Simulation summary

[rSCAN] intermetallic Ba2Sr2Zn (P4/mmm): electronic DOS in a window of about ±0.2 eV centered on the Fermi energy = 1.215 states/eV per atom
[DFT (LDA)] LaOs2Al2B (lanthanum osmium aluminum boride) (P4/mmm): electronic DOS in a window of about ±0.2 eV centered on the Fermi energy = 0.325 states/eV per atom
[WC] intermetallic HfAgNiAl (P63mc), constrained to the HfPdNiAl lattice: electronic DOS in a window of about ±0.2 eV centered on the Fermi energy = 0.593 states/eV per atom
[AM05] WV3C4 (tungsten vanadium carbide) (Pmm2): electronic DOS in a window of about ±0.2 eV centered on the Fermi energy = 0.922 states/eV per atom
[rVV10] NbN2F4 (P-1): electronic DOS in a window of about ±0.2 eV centered on the Fermi energy = 0.556 states/eV per atom, polycrystalline shear modulus in the Voigt-Reuss-Hill approximation = 8.18 GPa, Young's modulus (Voigt–Reuss–Hill average) = 21.23 GPa, νH = 0.298
[DFT (LDA)] intermetallic HfIr2 (Cmmm): electronic DOS in a window of about ±0.2 eV centered on the Fermi energy = 0.581 states/eV per atom
[SCAN] intermetallic Ru3Zn (P4/mmm): electronic DOS in a window of about ±0.2 eV centered on the Fermi energy = 1.097 states/eV per atom, Fermi-surface average of vF = 3.910 10⁵ m/s
[AM05] Sc4In2C (scandium indium carbide) (I4/mmm): electronic DOS in a window of about ±0.2 eV centered on the Fermi energy = 0.713 states/eV per atom
[DFT-r2SCAN] tungsten digermanide (I4/mmm), under uniaxial strain of -0.75% in the [100] direction: electronic DOS in a window of about ±0.2 eV centered on the Fermi energy = 0.215 states/eV per atom, Fermi-surface average of vF = 4.670 10⁵ m/s, E(ε) − E(0) = 0.826 meV atom⁻¹, longitudinal stress in uniaxial tension (+) or compression (−) = -2.291 GPa
[WC] RbTcF6 (rubidium technetium fluoride) (Fm-3m) (remark: doubtful: the average over energy may be far from the value at the Fermi level itself, and can even change the other way): electronic DOS in a window of about ±0.2 eV centered on the Fermi energy = 2.085 states/eV per atom
[DFT-HSE06] intermetallic HfTi3Zn2 (P4mm): electronic DOS in a window of about ±0.2 eV centered on the Fermi energy = 0.611 states/eV per atom
[optB86b-vdW] HgSn2Se2Te (P3m1): electronic DOS in a window of about ±0.2 eV centered on the Fermi energy = 0.347 states/eV per atom